Computed values

r²SCAN+rVV10 gives FePt(100) grown on CdCN$_2$(01$\bar{1}$2) a minimum interfacial distance of 2.03 angstrom and an interfacial dipole energy of -0.17 eV. r²SCAN+rVV10 predicts that YOF(0001) grown on TaC(100) (remark: this method missed its lab check) has a cross-plane DC dielectric constant of the film of 11.3. r²SCAN+rVV10 predicts that Nb(110)/Fe2P-structured Pd$_2$Si(10$\bar{1}$1) (remark: this method failed its lab check) has a separation work of 3.48 J/m², a work of adhesion (capped at twice the metal surface energy) of 3.48 J/m² and a contact angle (CA) of 66 degrees. r²SCAN+rVV10 predicts that hexagonal Co(0001) grown on CdCl$_2$(0001) has a minimum interfacial distance of 2.67 angstrom and an interfacial dipole energy of 0.82 eV. r²SCAN with HSE06 band edges gives a largely disordered NiTl/a-ZrO$_2$ gate stack, with 4.5 interfacial O atoms per nm² (remark: a learned potential made the glass; doubtful) an E$_F$ − E$_v$ at the interface of 3.215 eV. r²SCAN+rVV10 predicts that BaAg$_5$(10$\bar{1}$0) grown on BaMg$_2$P$_2$(10$\bar{1}$1) has a minimum interfacial distance of 2.52 angstrom and an interfacial dipole energy of 1.17 eV. r²SCAN+rVV10 predicts that P4/nmm ZrSiSe(001) on P42/mnm SnO2(100) (remark: this method failed a lab check: work of separation) has an ideal work of separation (W$_{sep}$) of 0.31 J/m². r²SCAN+rVV10 with HSE06 band edges gives SrPd$_5$(10$\bar{1}$0) on top of ZnAl$_2$Se$_4$(100) (remark: this method failed a lab check: a barrier's change between two metals on one substrate) an E$_c$ − E$_F$ at the interface of 1.76 eV and an E$_F$ − E$_v$ at the interface of 1.47 eV. dielectric-dependent PBE0 gives a GaSb channel with an a-Ga$_2$O$_3$ dielectric (remark: a learned potential made the glass; this method failed its lab check) a calculated E$_g$ of the dielectric of 4.686 eV. r²SCAN predicts that crystalline Ti3WN4 on amorphous ZrO2 (remark: a learned potential made the glass; this method failed its lab check) has an effective work function of the metal on the dielectric of 3.511 eV. r²SCAN gives amorphous P0.5Si0.5O1.37N0.59 on GaN (remark: a learned potential made the glass) a dielectric film density of 2.231 g/cm³ and an ion-clamped dielectric constant of the insulator of 2.463. r²SCAN+rVV10 gives P63/mmc C(0001) on Pnma Sr2Si(001) (remark: this method failed a lab check: work of separation) an ideal work of separation (W$_{sep}$) of 0.58 J/m². r²SCAN+rVV10 with HSE06 band edges predicts that In(101) on top of AlNbO$_4$(001) (remark: this method failed a lab check: a barrier's change between two metals on one substrate) has an E$_c$ − E$_F$ at the interface of 0.36 eV and an E$_F$ − E$_v$ at the interface of 4.76 eV. r²SCAN+rVV10 predicts that I4/mmm ZrAl3(001) on Pnma SrNbO3(010) has an ideal work of separation (W$_{sep}$) of 2.60 J/m², a minimum interfacial distance of 2.01 angstrom and a contact potential difference of 2.29 eV. r²SCAN+rVV10 predicts that P63/mmc Ti3AlC2(0001) on Pmc21 ScAlN2(010) [wurtzite (10-10)] has a minimum interfacial distance of 2.15 angstrom and an interfacial dipole energy of 3.09 eV. r²SCAN+rVV10 with HSE06 band edges gives Au(001)/X2 oxyorthosilicate-structured Y$_2$SiO$_5$(001) an E$_c$ − E$_F$ at the interface of 4.01 eV. r²SCAN gives crystalline Ru3Pt on amorphous Al2O3 with 4.5 O/nm² between them (remark: a learned potential made the glass) a metal work function after separation from the dielectric of 6.020 eV and a work of adhesion W$_{ad}$ for rigid separation of 1.958 J/m². r²SCAN predicts that a crystalline Cu$_3$Ti/a-HfO$_2$ gate stack (remark: a learned potential made the glass) has a metal work function after separation from the dielectric of 3.955 eV and a work of adhesion W$_{ad}$ for rigid separation of 2.716 J/m². r²SCAN with HSE06 band edges gives the Ru$_2$Si/Ge(110) interface an E$_c$ − E$_F$ at the interface of 0.45 eV and an E$_F$ − E$_v$ at the interface of 0.20 eV. r²SCAN with HSE06 band edges predicts that the ScFe$_2$/ZnO(10$\bar{1}$0) interface (remark: this method failed its lab check) has an E$_c$ − E$_F$ at the interface of -0.55 eV and an E$_F$ − E$_v$ at the interface of 3.05 eV. r²SCAN+rVV10 predicts that Ag(111)/shcherbinaite-structured V$_2$O$_5$(001) has an equilibrium interface separation d$_{eq}$ of 1.75 angstrom. r²SCAN+rVV10 with HSE06 band edges gives BaMg$_2$P$_2$(0001) on top of Bi$_4$O$_7$(010) a valence-band offset (BaMg$_2$P$_2$ minus Bi$_4$O$_7$) of 1.18 eV and a conduction-band offset (BaMg$_2$P$_2$ minus Bi$_4$O$_7$) of 0.85 eV. dielectric-dependent PBE0 predicts that a 4H-SiC channel with an a-Zn$_{0.7}$Sc$_{0.3}$O$_{1.15}$ dielectric (remark: a learned potential made the glass) has a calculated E$_g$ of the dielectric of 3.997 eV. HSE06 + SOC predicts that the MgSe/ZnTe$_{0.25}$Se$_{0.75}$ interface, strained to InP (001) has a conduction-band offset (ZnTe0.25Se0.75 minus MgSe) of -0.408 eV, a valence-band offset (MgSe minus ZnTe0.25Se0.75) of -1.292 eV, a calculated band gap E$_g$ of MgSe of 3.524 eV and a calculated band gap E$_g$ of ZnTe0.25Se0.75 of 1.824 eV. HSE predicts that AlSb(100) on top of ZnTe(100), lattice match 2 has a valence-band offset (AlSb minus ZnTe) of 0.12 eV. r²SCAN+rVV10 with dielectric-dependent hybrid r²SCAN band edges predicts that cubic CdS(110) on top of CuGaTe$_2$(110) has a valence-band offset (CdS minus CuGaTe$_2$) of -1.96 eV. r²SCAN gives the Pt$_5$Ga$_3$/AlP(110) interface a specific interface energy γ$_i$ of 0.23 J/m². r²SCAN+rVV10 predicts that CoSi(100) grown on FeGa$_3$(001) has a minimum interfacial distance of 2.28 angstrom and an interfacial dipole energy of 0.53 eV. r²SCAN+rVV10 gives ZnSe(110) grown on Bi$_2$In$_4$S$_9$(001) an ideal work of separation (W$_{sep}$) of 0.75 J/m², a minimum interfacial distance of 2.32 angstrom and an interfacial dipole energy of 0.22 eV. r²SCAN+rVV10 predicts that Ag$_4$SiO$_4$(101) grown on SrCuAs(11$\bar{2}$0) has an ideal work of separation (W$_{sep}$) of 2.49 J/m², a minimum interfacial distance of 1.97 angstrom and an interfacial dipole energy of 0.99 eV. r²SCAN+rVV10 with HSE06 band edges predicts that Ba$_2$SnO$_4$(001) on top of monoclinic Ga$_2$O$_3$(100) has a valence-band offset (Ba$_2$SnO$_4$ minus Ga$_2$O$_3$) of 0.92 eV and a conduction-band offset (Ba$_2$SnO$_4$ minus Ga$_2$O$_3$) of 1.18 eV. r²SCAN+rVV10 gives PbI$_2$(0001) [4H polytype] grown on InSe(0001) (P$\bar{6}$m2) an ideal work of separation (W$_{sep}$) of 0.17 J/m², a minimum interfacial distance of 3.76 angstrom and an interfacial dipole energy of -0.06 eV.